Computed values

According to r2SCAN on r2SCAN+rVV10 geometries, a free-standing rutile (P42/mnm) GeO2(110) slab with 4 cation layers (double-sided adsorption, 1 NH3 per side per (2×1) cell of 36 Å²) (remark: not checked against measurements) has a surface energy σ (mean of both faces, relative to the crystal and free NH3 at 0 K) of 0.5 J/m², a ΔE vs. bulk rutile (P42/mnm) + free NH3 at 0 K of 128.0 meV per cation and a [E(slab + n NH3) − E(bare slab) − n E(NH3)]/n of -1.562 eV.
According to HSE06-D3(BJ)//r2SCAN+rVV10, tricarbonyl(trimethylenemethane)ruthenium adsorbed on a full inhibitor layer of acetic acid (bound by AcOH + OH* → C2H3O2* + H2O; 6.7 per nm²) on amorphous HfO2 with 6.7 OH per nm² (1.19 nm² cell) (remark: not checked against measurements; one patch of a glass that a learned potential made) has an adsorption energy for molecular (undissociated) adsorption, negative if favourable of -0.65 eV.
At the binary-encounter-Bethe (BEB) theory on Hartree-Fock orbitals with an ωB97M-V threshold level, gaseous CoMe(CO)3 (name: tricarbonyl(methyl)cobalt) (remark: not checked against measurements; its ionization threshold is unsure; Hartree-Fock's electronic state may differ from DFT's; a ground state's spin is unsure) shows a peak total electron-impact ionisation cross-section of 13.9 Å² and a peak position of the electron-impact ionization cross section of 97 eV.
According to DFT (r2SCAN), P segregant at the Σ3 (112)[1-10] STGB in bcc Mo (one impurity atom per 0.73 nm²) (remark: only its sign was checked against measurements) has a Rice-Wang strengthening energy per solute atom (positive = strengthening, negative = embrittling), solute in its most stable site on either fracture surface of -2.18 eV and a change in work of separation per unit area (solute at its most stable site on either fracture surface) of -0.48 J/m².
At the r2SCAN on r2SCAN+rVV10 geometries level, 2H-MoSe2 (space group P63/mmc) doped with 2.0×10²¹ cm⁻³ bromine occupying 6.25% of the selenium sites (layered bulk crystal, periodic neutral dopants, pristine r2SCAN+rVV10 cell, no SOC) (remark: not checked against measurements) shows a majority-spin energy shift due to doping of the lowest-lying state of the split conduction band bottom of -0.481 eV, a spectral weight of the lowest sublevel of the split conduction band edge (majority spin) of 20 %, a shift ΔE of the second-lowest CBM-derived majority-spin level upon doping of -0.160 eV, a spectral weight of the second-lowest level into which the conduction band edge splits (majority spin) of 52 %, a shift on doping of the third-lowest level into which the conduction band edge splits (majority spin) of 0.128 eV and a spectral weight of the third-lowest level into which the conduction band edge splits (majority spin) of 10 %.
According to DFT (PBEsol), polar orthorhombic HfO2 with both Sn substitution (6.25% of cation sites) and uncompensated O-site vacancies (3.12% of O sites) (zero external stress, single Hf30Sn2O62 SQS cell, concerted ferroelectric switching by O migration across the cation layers via Pbcm) (remark: not checked against measurements) has a ΔE_sw (switching barrier) of 142.5 meV per formula unit, an energy of the polarization-reversed state with respect to the starting state, for a fixed dopant arrangement of 0.0 meV per formula unit and a P_s = ΔP/2 along the c axis of 66.4 μC/cm².
At the binary-encounter-Bethe (BEB) theory on Hartree-Fock orbitals with an ωB97M-V threshold level, gaseous HfCl2(OiPr) (name: dichloro(isopropoxo)hafnium) (remark: not checked against measurements; Hartree-Fock's electronic state may differ from DFT's) shows a Maxwellian electron-impact ionization rate coefficient at T_e = 2 eV of 6.1e-16 m³/s, a Maxwellian electron-impact ionization rate coefficient at T_e = 3 eV of 4e-15 m³/s, a Maxwellian electron-impact ionization rate coefficient at T_e = 5 eV of 2.5e-14 m³/s and a Maxwellian electron-impact ionization rate coefficient at T_e = 10 eV of 1.3e-13 m³/s.
At the transition-state theory on r2SCAN+rVV10 level, the reaction Si-O + CH3OH → Si-OCH3 + H-O of one molecule with one Si-O bond in a-SiO2 (representative scissile bond of 1.63 Å, attacked Si center 4-fold coordinated by O, departing O 2-fold by Si with a bond angle of 126°) (remark: not checked against measurements; a learned potential made the glass; may be several orders of magnitude too high; the highest of 2 saddles; no tunnelling or back reaction) shows a log10 rate coefficient (s⁻¹, molecule already at the bond, 25 °C) of -6.1 and a log10 of the rate in s⁻¹, normalized per bond, at the equilibrium gas loading for 1 bar and 25 °C of -18.4.
According to rev-vdW-DF2//r2SCAN+rVV10, bis(ethylcyclopentadienyl)ruthenium adsorbed on a full inhibitor layer of trimethoxy(propyl)silane (bound by Si(nPr)(OMe)3 → SiC5H13O2* + CH2O* + ½ H2; 2.0 per nm²) on clean W(110) (simulation cell cross-section 1.48 nm²) (remark: not checked against measurements) has an adsorption energy for molecular (undissociated) adsorption, negative if favourable of -0.92 eV.
At the r2SCAN ΔSCF level, an O atom (neighbours Ga at 1.83 Å (which has 4 O), Ga at 1.96 Å (6 O), In at 2.16 Å (6 O)) in amorphous oxide of In and Ga in the atomic ratio 2:1 (quenched structure 2, no defects) (remark: not checked against measurements; a learned potential made the glass) shows an O 1s XPS binding energy shift vs. the mean over O atoms in the defect-free film of 0.61 eV.
At the TASK level, Ti3B4 (space group Immm) (remark: not checked against measurements) shows a product of bulk resistivity and electron mean free path for current along a, with constant mean free path of 8.59 ×10⁻¹⁶ Ω m², a ρλ along the b axis at constant λ of 19.9 ×10⁻¹⁶ Ω m², a (ρ₀λ)_c, constant mean free path of 21.1 ×10⁻¹⁶ Ω m² and a direction-averaged ρ₀λ product (constant mean free path approximation) of 14.0 ×10⁻¹⁶ Ω m².
According to rev-vdW-DF2, the band of the symmetric N-H stretch of NH2 bonded to Si (the lower in wavenumber of 2 such; one mode per cell) at the reacting site after the step N-H* + MoO2Cl2 → N-MoO2Cl* + HCl on Si(100)-(2×1), with one NH2 and one H on each dimer, and every NH2 on the same side of the row (1.2 nm² cell) (remark: not checked against measurements; the product may have lower forms) has an integrated IR absorption intensity per cell, polarised along the surface normal of 2.2 km/mol.